According to HSE06, W2Pb2S5Se3 [P3m1] has a calculated band gap of 0.0 eV.
According to PBEsol, CaLa2Ni4Ga2 intermetallic [C2/m] has a density of states within about 0.2 eV of the Fermi level of 0.623 states/eV per atom.